First-principles data

Task: estimate the LDA result for triclinic InAlOs2O8 [P-1] (remark: doubtful: it includes the strain energy of another functional's geometry).
Answer: alloy formation enthalpy from the P21/c parent compounds OsAlO4 and OsInO4 20.18 meV/atom